| formula | space group | system | theory | remark | result |
|---|---|---|---|---|---|
| Pt9 Sn1 Zr2 | P4/mmm | - | r2SCAN+rVV10 | - | density of states N(E) averaged over approximately E_F ± 0.4 eV 0.236 states/eV per atom |
| Nb5Si3 | Fmmm | Sb substituting for Si (site 3 of 3), 1 in 12 | vdW-DF2 | - | density of states N(E) averaged over approximately E_F ± 0.4 eV 0.517 states/eV per atom |
| Y5Zr3N8 | R-3m | neutral Y vacancy (site 1 of 3), 32-atom cell | r2SCAN+SOC | - | density of states N(E) averaged over approximately E_F ± 0.4 eV 0.134 states/eV per atom |
| Fe3Pt2Ni7 | P4/mmm | neutral Ni vacancy (next to 4 Fe, 6 Ni and 2 Pt), 48-atom cell | BEEF-vdW | - | density of states N(E) averaged over approximately E_F ± 0.4 eV 0.903 states/eV per atom; near-E_F spin polarization -59.07 %; total magnetic moment per cell 56.45 μ_B; largest atomic spin magnetic moment 3.047 μ_B |
| Ag9 In2 Sr3 | C2/m | - | HSE06 | - | density of states N(E) averaged over approximately E_F ± 0.4 eV 0.373 states/eV per atom |
| As1 Rh2 Sb1 | P21/c | Bi substituting for As (BiAs), 25% Bi doping | mBEEF | - | density of states N(E) averaged over approximately E_F ± 0.4 eV 0.438 states/eV per atom |
| SrRh2SiGe | Cmme | - | OFR2 | - | density of states N(E) averaged over approximately E_F ± 0.4 eV 0.517 states/eV per atom |
| Ge1 Nb1 Pd1 | P-62m | - | r2SCAN | - | density of states N(E) averaged over approximately E_F ± 0.4 eV 0.691 states/eV per atom |
| Ge11 Sn1 | Pm | - | SCAN | - | density of states N(E) averaged over approximately E_F ± 0.4 eV 0.052 states/eV per atom |
| Ag9 La1 Zn3 | P-1 | Pb substituting for Ag (PbAg) (10-fold site), 1/18 substitution | PBEsol | - | density of states N(E) averaged over approximately E_F ± 0.4 eV 0.390 states/eV per atom |
| Cu2 Si1 Te4 | P-42m | Al substituting for Cu (AlCu), 1/8 substitution | HSE06 | doubtful: the cells may differ in a second way, such as a distortion that only some of them made, so their differences needn't come from the stated change | density of states N(E) averaged over approximately E_F ± 0.4 eV 0.411 states/eV per atom |
| Al2 Cu1 Pt2 Ru1 | P-4m2 | neutral Cu self-interstitial (Cu(i)), 24-atom host supercell | PBEsol | - | density of states N(E) averaged over approximately E_F ± 0.4 eV 0.660 states/eV per atom |
| Be12 Nb17 V1 | P4/m | - | HSE06 | - | density of states N(E) averaged over approximately E_F ± 0.4 eV 0.768 states/eV per atom |
| La8PtAs3Te4 | R-3m | S substituting for Te (site 1 of 2), 1 in 8 | r2SCAN+SOC | - | density of states N(E) averaged over approximately E_F ± 0.4 eV 0.577 states/eV per atom |
| MgTi2Co3 | P4/mmm | - | rVV10 | - | density of states N(E) averaged over approximately E_F ± 0.4 eV 0.630 states/eV per atom; near-E_F spin polarization 31.61 %; largest atomic spin magnetic moment 0.817 μ_B |
| Ni5 Pt1 Sn2 | I4/mmm | In substituting for Sn (InSn), 1/8 substitution | HSE06 | - | density of states N(E) averaged over approximately E_F ± 0.4 eV 0.475 states/eV per atom |
| Ca1 La1 Pt4 Sn2 | P-6m2 | Pb substituting for Sn (PbSn), 1/8 substitution | r2SCAN | - | density of states N(E) averaged over approximately E_F ± 0.4 eV 0.476 states/eV per atom |
| Pt1 S4 Se3 Y8 | R-3m | neutral S-on-Se antisite defect (SSe), 32-atom host supercell | r2SCAN | - | density of states N(E) averaged over approximately E_F ± 0.4 eV 0.447 states/eV per atom |
| Ag3 Au1 | I4/mmm | Hg substituting for Au (HgAu), 1/8 substitution | AM05 | - | density of states N(E) averaged over approximately E_F ± 0.4 eV 0.271 states/eV per atom |
| BaPt2Ga2 | I4/mmm | K substituting for Ba, 1 in 5 | PBEsol | - | density of states N(E) averaged over approximately E_F ± 0.4 eV 0.518 states/eV per atom |
| Ag1 Pt3 | P-6m2 | neutral C interstitial defect (C(i)), 36-atom host supercell | r2SCAN | - | density of states N(E) averaged over approximately E_F ± 0.4 eV 0.910 states/eV per atom |
| Nb1 Ru3 Si2 | P4/mmm | neutral Ru-on-Si antisite defect (RuSi), 24-atom host supercell | HSE06 | doubtful | density of states N(E) averaged over approximately E_F ± 0.4 eV 0.437 states/eV per atom |
| Ca1 Pt2 | P63/mmc | - | PBEsol | - | density of states N(E) averaged over approximately E_F ± 0.4 eV 0.568 states/eV per atom |
| As1 Sn1 Te3 | P-1 | I substituting for Te (ITe) (4-fold site), 1/18 substitution | PBEsol | - | density of states N(E) averaged over approximately E_F ± 0.4 eV 0.359 states/eV per atom |
| In1 Mg1 N2 Ti4 | P-6m2 | - | HSE12 | - | density of states N(E) averaged over approximately E_F ± 0.4 eV 0.346 states/eV per atom |
| In2 Ni1 Te4 | I-4 | Cu substituting for Ni (CuNi), 1/5 substitution | r2SCAN+rVV10 | - | density of states N(E) averaged over approximately E_F ± 0.4 eV 0.679 states/eV per atom |
| Ca6 F1 O5 | C2/m | - | AM05 | - | density of states N(E) averaged over approximately E_F ± 0.4 eV 0.183 states/eV per atom |
| Au2 Y3 Zn3 | Cmcm | - | PBEsol | - | density of states N(E) averaged over approximately E_F ± 0.4 eV 0.769 states/eV per atom; Hill shear modulus 22.17 GPa; polycrystalline Young's modulus (Hill) 61.13 GPa; Hill-averaged Poisson ratio 0.379; longitudinal wave speed c_L in a polycrystal 3.633 km s⁻¹; aggregate shear-wave velocity V_S 1.604 km s⁻¹ |
| Se8 Sn2 Ta1 Ti1 | C2/m | - | optB88-vdW | - | density of states N(E) averaged over approximately E_F ± 0.4 eV 0.344 states/eV per atom |
| Al1 N1 Ti2 | P63/mmc | H substituting for N (HN), 1/8 substitution | PBEsol | - | density of states N(E) averaged over approximately E_F ± 0.4 eV 0.522 states/eV per atom |
| Sn2 Te3 | R-3m | - | r2SCAN+rVV10 | - | density of states N(E) averaged over approximately E_F ± 0.4 eV 0.439 states/eV per atom |
| Cd2 Ge2 Sr1 | I4/mmm | neutral Cd-on-Ge antisite defect (CdGe), 25-atom host supercell | PBEsol | - | density of states N(E) averaged over approximately E_F ± 0.4 eV 0.313 states/eV per atom |